Ti4NbC3N2 in R-3m, neutral C-on-N antisite, 40-atom cell, from the pure elements
functional: hybrid DFT (HSE06)
remark: doubtful: it includes the strain energy of another functional's geometry
defect formation energy: 1.54 eV

Hf4Zr3N8 in C2/m, neutral N vacancy (next to 2 Hf and 3 Zr), 30-atom cell, from the pure elements
functional: GAM
remark: doubtful: it includes the strain energy of another functional's geometry
defect formation energy: 2.22 eV

tetragonal CaNi4Sb2 in P42/mnm, Va(Ni) (q = 0), 28-atom supercell, elemental reference states
functional: SOGGA11
remark: doubtful: it includes the strain energy of another functional's geometry
defect formation energy: 0.67 eV

tetragonal Al3N2P in I-4m2, Va(Al) (q = 0) (next to 4 N), 54-atom supercell, elemental reference states
functional: r²SCAN+D4
defect formation energy: 5.27 eV

trigonal Pt2SSe3 in P3m1, Va(S) (q = 0), 24-atom supercell, elemental reference states
functional: MACE-MPA-0 (machine-learned potential)
remark: doubtful: it includes the strain energy of another functional's geometry
defect formation energy: 1.32 eV

orthorhombic Cs2AuAs in Cmcm, Va(Cs) (q = 0), 32-atom supercell, elemental reference states
functional: hybrid DFT (HSE06)
remark: doubtful: it includes the strain energy of another functional's geometry
defect formation energy: 1.11 eV

triclinic Sn4Ge4SeTe7 in P1, Sn(Te) (q = 0) (site 6 of 7), 32-atom supercell, elemental reference states
functional: PET-MAD-S 1.6 (machine-learned potential)
defect formation energy: 1.34 eV

Ti2MnPd9 in P4/mmm, neutral Mn vacancy, 48-atom cell, from the pure elements
functional: DFT-PBEsol
defect formation energy: 2.10 eV

Zn3SbI3 in Pm, neutral I vacancy (site 3 of 3), 28-atom cell, from the pure elements
functional: PET-OMat-S (machine-learned potential)
defect formation energy: 2.23 eV

Y2AgZn4Al3 in P-4m2, neutral Zn vacancy (site 3 of 3), 30-atom cell, from the pure elements
functional: optB88-vdW
remark: doubtful: it includes the strain energy of another functional's geometry
defect formation energy: 0.75 eV

monoclinic Cd5ZnS4Se2 in Cm, Va(Cd) (q = 0) (site 2 of 5), 24-atom supercell, elemental reference states
functional: hybrid DFT (HSE06)
remark: doubtful: it includes the strain energy of another functional's geometry
defect formation energy: 4.42 eV

tetragonal Sr8PtBi5 in I-4, Pt(Bi) (q = 0) (site 1 of 2), 28-atom supercell, elemental reference states
functional: r²SCAN+SOC
remark: doubtful: it includes the strain energy of another functional's geometry
defect formation energy: 1.11 eV

Fe3Co5 in R-3m, neutral Fe vacancy (site 2 of 2), 32-atom cell, Fe-rich
functional: r²SCAN+rVV10
defect formation energy: 2.22 eV

tetragonal YNiSi in I41md, Va(Y) (q = 0), 30-atom supercell, elemental reference states
functional: DFT (r2SCAN)
defect formation energy: 4.81 eV

monoclinic Hf2Au8Zn in C2/m, Zn(i) (q = 0), 33-atom supercell, elemental reference states
functional: MACE-MPA-0 (machine-learned potential)
defect formation energy: 0.02 eV

TiMnO4 in P21/c, neutral Ti-on-Mn antisite, 36-atom cell, from the pure elements
functional: hybrid DFT (HSE06)
remark: doubtful: it includes the strain energy of another functional's geometry
defect formation energy: -4.77 eV

tetragonal Ta5Mo3 in P4/mmm, Va(Mo) (q = 0) (site 1 of 2), supercell of 32 atoms, under molybdenum-rich conditions
functional: MACE-MPA-0 (machine-learned potential)
defect formation energy: 3.07 eV

trigonal HfMoN in P3m1, Va(Mo) (q = 0), 27-atom supercell, elemental reference states
functional: DFT (LDA)
remark: doubtful: it includes the strain energy of another functional's geometry
defect formation energy: 2.52 eV

Hf6PtAl2 in P-62m, neutral Hf vacancy (12-fold site), 27-atom cell, from the pure elements
functional: hybrid DFT (HSE06)
remark: doubtful: it includes the strain energy of another functional's geometry
defect formation energy: 3.10 eV

monoclinic CaSb3 in C2/m, Sb(i) (q = 0), supercell of 32 atoms, under antimony-rich conditions
functional: rMS-RPBEl
remark: doubtful: it includes the strain energy of another functional's geometry
defect formation energy: 1.38 eV

CsRb3Cu2As2 in Pm, neutral Rb vacancy (next to 4 As, 2 Cs, 4 Cu and 5 Rb), 32-atom cell, from the pure elements
functional: N12
remark: doubtful: it includes the strain energy of another functional's geometry
defect formation energy: 0.61 eV

monoclinic Ba2Ir2BGe2 in C2/m, Ge(B) (q = 0), 28-atom supercell, elemental reference states
functional: DFT (r2SCAN)
defect formation energy: 0.81 eV

monoclinic Ti5V3C4 in Cm, Va(C) (q = 0) (site 3 of 4), 36-atom supercell, elemental reference states
functional: hybrid DFT (HSE06)
remark: doubtful: it includes the strain energy of another functional's geometry
defect formation energy: 2.85 eV

tetragonal LuSi2NbO8 in I-4, Va(Nb) (q = 0), 48-atom supercell, elemental reference states
functional: DFT (r2SCAN)
defect formation energy: 17.72 eV

MgCr2O4 in Cmcm, neutral O vacancy (next to 3 Cr and 2 Mg), 42-atom cell, from the pure elements
functional: DFT (r2SCAN)
remark: not the ground state
defect formation energy: 5.56 eV

cubic ScHfIrRh in F-43m, Va(Rh) (q = 0), 32-atom supercell, elemental reference states
functional: PET-OMat-S (machine-learned potential)
defect formation energy: 1.46 eV

tetragonal magnesium germanium phosphide in P-4m2, P(Ge) (q = 0), 32-atom supercell, elemental reference states
functional: SCAN
remark: doubtful: it includes the strain energy of another functional's geometry
defect formation energy: 1.10 eV

rock salt tin arsenide, Va(As) (q = 0), supercell of 32 atoms, under tin-rich conditions
functional: DFT-PBEsol
remark: doubtful
defect formation energy: 0.92 eV

Sc5GaN6 in Pmmm, neutral Sc vacancy (site 2 of 3), 48-atom cell, from the pure elements
functional: DFT-PBEsol
defect formation energy: 9.49 eV

AuAgSb in F-43m, neutral Sb-on-Au antisite, 24-atom cell, from the pure elements
functional: mBEEF
remark: doubtful: it includes the strain energy of another functional's geometry
defect formation energy: 1.12 eV

hexagonal niobium digermanide in P6422, Ge(Nb) (q = 0), supercell of 27 atoms, under germanium-rich conditions
functional: hybrid DFT (HSE06)
remark: doubtful: it includes the strain energy of another functional's geometry
defect formation energy: 2.92 eV

hexagonal Ti2MoAlC2 in P63mc, Al(Ti) (q = 0) (3-fold site), 48-atom supercell, elemental reference states
functional: hybrid DFT (HSE06)
remark: doubtful: it includes the strain energy of another functional's geometry
defect formation energy: 1.98 eV